Computed values

In2ZnSe3S in Amm2 was studied in optB86b-vdW, where its crystal density equals 4.98 g/cm^3 and its decomposition energy ΔEd (compound minus competing phases) equals 47 meV atom⁻¹.
Within optB86b-vdW, LuSBr in Pmmn is found to have a crystal density of 5.75 g/cm^3 and a decomposition energy ΔEd (compound minus competing phases) of -13 meV atom⁻¹. In the lab, it shows a density of 5.67 g/cm³ (FeOCl type, X-ray density).
PbS3 in P-42_1m was studied in r2SCAN+rVV10, where its ΔHf equals -0.2 eV/atom.
Na3SbSe3 in P2_13 was studied in r2SCAN meta-GGA, where its ΔHf equals -1.0 eV/atom.
Within r2SCAN meta-GGA, Bi2AgNaS4 in C2/m is found to have an average volume per atom of 23 Å^3/atom.
Within r2SCAN meta-GGA, NbScO4 in C2 is found to have a crystal density of 4.24 g/cm^3, a decomposition energy ΔEd (compound minus competing phases) of 42 meV atom⁻¹ and an E_coh of 6.96 eV/atom.
Within r2SCAN meta-GGA, Ca5Na2O5 in I4/mmm is found to have a ΔHf of -2.6 eV/atom.
elpasolite VNaK2F6 was studied in r2SCAN+U (remark: the magnetic order is undecided), where its largest atom-resolved magnetic moment equals 1.53 μB, its saturation magnetisation μ_0M_s equals 0.16 T and its energy of the lowest non-ferromagnetic order relative to the ferromagnetic state equals 0.0 meV per magnetic atom.
Within r2SCAN+rVV10, BaYCuTe3 in Cmcm is found to have a ΔHf of -1.5 eV/atom.
BiAsO3 in P21/c was studied in HSE06+D3, where its total magnetic moment per atom equals 0.0 μB per atom.
VBe2N3 in Cmc2_1 was studied in r2SCAN meta-GGA, where its crystal density equals 3.55 g/cm^3, its decomposition energy ΔEd (compound minus competing phases) equals 44 meV atom⁻¹ and its E_coh equals 5.53 eV/atom.
Within r2SCAN+rVV10, Pb2InRh3 in P6_3/mmc is found to have an average volume per atom of 20 Å^3/atom.
In4ZnAg in I422 was studied in r2SCAN meta-GGA, where its average volume per atom equals 22 Å^3/atom.
Within r2SCAN meta-GGA, Lu3NiZn3Ge2 in P-62m is found to have a ΔHf of -0.7 eV/atom.
HgAgNO3 in Cm was studied in r2SCAN+D4, where its computed VBM–CBM gap equals 1.2 eV.
MoI4F2 in I4/mmm was studied in rev-vdW-DF2, where its average volume per atom equals 32 Å^3/atom.